Simulation summary

r2SCAN+D3(BJ)-ATM gives C$_{6}$H$_{11}$NSe$_{5}$ (P1) (at 4 GPa) (remark: doubtful) a directionally averaged hole effective mass (harmonic mean) of 2.194 m₀.

WC gives Sn4Zn4SeSTe6 (P-1) a theoretical bandgap of 0.00 eV.

r2SCAN+D3(BJ) gives C$_{2}$H$_{12}$F$_{6}$N$_{6}$Ti (C2/m) a volume per atom of 9.4 Å³ per atom.

v2-sregTM gives RuNiPt$_{6}$ (I4/mmm) a density of states N(E) averaged over approximately E$_{F}$ ± 0.2 eV of 1.524 states/eV per atom.

MACE-MPA-0 (machine-learned potential) predicts that AuCuTe (Cmcm) has an isotropic shear modulus μ (Hill approximation) of 11.37 GPa, a Hill-averaged Young's modulus of 30.99 GPa, a Poisson's ratio (Hill) of 0.362, a v$_{L}$ (polycrystal) of 2.400 km/s, a v$_{t}$ (polycrystal) of 1.116 km/s and an elastic Debye temperature θ$_{D}$ of 130.6 K.

rVV10 predicts that C7H10O5 (P1) (at 4 GPa) has a theoretical bandgap of 4.38 eV.

PET-OMat-S (machine-learned potential) predicts that NiAgSn$_{2}$ (P2$_{1}$/m) (remark: doubtful: it relaxed to a cell whose proportions differ from the given one's by over 8%; without LO-TO splitting) has a highest optical phonon frequency at Γ of 192 cm-1.

PBEsol+DMFT predicts that Zn$_{2}$Co (C2/m) has a largest persistent d-electron local moment in the paramagnet of 0.208 Bohr magnetons, a largest instantaneous d-shell magnetic moment of 1.331 Bohr magnetons and a quasiparticle mass enhancement factor m*/m$_{b}$ of 1.468.

r2SCANh gives Cu$_{2}$HgSiS$_{4}$ (I$\bar{4}$2m) (at 2 GPa) a theoretical bandgap of 1.49 eV.

r2SCAN predicts that CaLa2Ag6 (P6/mmm) (-2.4% uniaxial strain along [11-20]) has a c-axis lattice parameter of 3.761 angstrom, a mass density of 7.286 g/cm3, a nearest-neighbor distance averaged over all atoms of 2.900 angstrom, a minimum distance from Ca to its nearest neighbors of 3.250 angstrom, a longest Ca bond length in the first coordination shell of 3.761 angstrom and an average lateral strain of 1.173 %.

MACE-MPA-0+D3(BJ) (machine-learned potential) gives 4H-SnS2 (P63mc) (+2% uniaxial strain along [11-20], other dimensions held) an E$_{strain}$ of 3.785 meV per atom and a uniaxial stress (tension positive) of 2.656 GPa.

EAM (force field) gives MoAg$_{7}$ (I4/mmm) (remark: not the ground state) an incompressibility of 100 GPa.

PBEsol gives a sheet of NbSe2Cl2 a theoretical min. direct gap of 1.023 eV.

PBEsol predicts that FePtAgCu (I$\bar{4}$m2) has a net magnetization of 0.84 μ_B/atom.

LDA predicts that VMo2TaSe8 (P3m1) (+0.75% uniaxial strain along [11-20]) has a density of states N(E) averaged over approximately E$_{F}$ ± 0.4 eV of 0.329 states/eV per atom, a spin polarization ratio near the Fermi energy of -9.13 % and a maximum local spin moment of 0.871 Bohr magnetons.

r2SCAN predicts that ordered Ta$_{0.75}$Nb$_{0.25}$N (Imm2) (+1% biaxial strain in the (010) plane, other dimensions held) has a theoretical bandgap of 0.00 eV.